DFT results

Crystal & Case & Method & Remark & Onset of the O K-edge absorption (where the cross-section reaches 0.25 Mb) [eV] & Centroid of the O K-edge absorption (over 528 to 548 eV) [eV] & Peak energy of the O K-edge absorption (1st of 3 peaks) [eV] & Peak energy of the O K-edge absorption (2nd of 3 peaks) [eV] & Peak energy of the O K-edge absorption (3rd of 3 peaks) [eV] \\
\hline
InGaZnO$_4$ with an amorphous structure & O atom (neighbours Ga at 1.87 Å (which has 4 O), Ga at 1.90 Å (4 O), In at 2.13 Å (5 O); 2.42 Å from the defect) at an O vacancy (charge +2; the missing O was bonded to 3 In and 1 Ga; nearest metals In at 2.2 Å, Ga at 2.4 Å, In at 2.4 Å, In at 2.6 Å and Ga at 3.4 Å), broadening of 1 eV, energy axis shifted so the ZnO peak matches experiment & r²SCAN with a full core hole & such values missed their lab check; a learned potential made the glass & 532.48 & 538.22 & 533.7 & 536.1 & 538.8 \\